Computed values

RhCaP in P2$_{1}$3, #198, $\mathrm{S_{P}}$ center, 1 in every 8 substituted by r2SCAN+SOC -> near-Fermi-level density of states (DOS, window half-width ≈ 0.4 eV) 0.297 states/eV per atom
CoMnP$_{6}$ in C2/m, #12 by r2SCAN+rVV10 -> near-Fermi-level density of states (DOS, window half-width ≈ 0.4 eV) 0.273 states/eV per atom, degree of spin polarisation around E$_{F}$ -90.38 %, largest atomic spin magnetic moment 2.152 μ_B
Pb$_{4}$Mg$_{3}$S$_{3}$Se$_{4}$ in Cm, #8, $\mathrm{As_{Se}}$ center (site 4 of 4), 1 in every 12 substituted by r2SCANh (remark: doubtful) -> net magnetic moment of the simulation cell (spin only) 0.500 μ_B, largest atomic spin magnetic moment 0.147 μ_B
CuInHf2O6 in R3, neutral Hf vacancy (site 1 of 2), 40-atom cell by r2SCAN+D3(BJ) (remark: doubtful) -> calculated largest spacing between adjacent energy levels near the Fermi level 2.142 eV
Ga4Al4As7Sb in Cm, neutral Al vacancy (site 4 of 4), 32-atom cell, from the pure elements by r2SCAN (remark: doubtful) -> energy of formation 3.93 eV
Mo$_{5}$W$_{4}$Nb in P4/mmm, #123, (101) slab, film 9.3 angstroms in thickness by mTASK -> E$_{vac}$ − E$_{F}$ 3.00 eV
AlZn$_{8}$Pt$_{6}$ in R$\bar{3}$, #148 by HSE06 -> calculated band gap 0.00 eV
Ag$_{2}$H$_{2}$F$_{5}$ in Immm, #71, (010) slab, film 4.8 angstroms in thickness by r2SCAN+SOC -> E$_{vac}$ − E$_{F}$ 7.38 eV
PtSrH$_{4}$ in Immm, #71, (001) slab, film 3.5 angstroms in thickness by HSEsol -> ionization energy 6.50 eV
TlCaI$_{3}$, $\mathrm{Pb_{Tl}}$ center in a sheet, 1 in every 6 substituted by HSE12 -> calculated largest spacing between adjacent energy levels near the Fermi level 2.185 eV, calculated HOMO-LUMO gap 1.918 eV, net magnetic moment of the simulation cell (spin only) 1 μ_B, largest atomic spin magnetic moment 0.460 μ_B
LaYBi2 in R-3m, neutral Y-on-La antisite, 28-atom cell, from the pure elements by MACE-MPA-0 (machine-learned potential) -> energy of formation 0.38 eV
Sn3GeSi12 in Cm, In substituting for Sn (next to 3 Si and 1 Sn), 1 in 9 by MACE-MPA-0 (machine-learned potential) -> substitution energy E$_{sub}$ 0.39 eV
BiRhMg$_{2}$O$_{6}$ in R3, #146 by mTASK -> calculated largest spacing between adjacent energy levels near the Fermi level 1.018 eV, calculated HOMO-LUMO gap 0.388 eV
Hf$_{3}$Ti$_{4}$C$_{3}$N$_{4}$ in I4mm, #107, $\mathrm{O_{N}}$ center (site 2 of 4), with 12.5% oxygen by r2SCAN -> near-Fermi-level density of states (DOS, window half-width ≈ 0.4 eV) 0.322 states/eV per atom
In$_{8}$N$_{3}$As$_{5}$ in Pmm2, #25, neutral $\mathrm{Vac_{In}}$ center (site 5 of 5), 32-atom supercell, elemental reference states by PBEsol -> energy of formation 2.45 eV
Bi2Te3-type In$_{2}$Te$_{3}$, $\mathrm{Y_{In}}$ center, 1 in every 14 substituted by r2SCAN (remark: doubtful: it includes the strain energy of another functional's geometry) -> substitution energy E$_{sub}$ -3.32 eV